titanium ruthenium oxide TiRu3O8 in #71, (010) face, O-terminated, with O and TiRu3O4 beneath by r²SCAN → tensile surface stress averaged over directions 0.7 N/m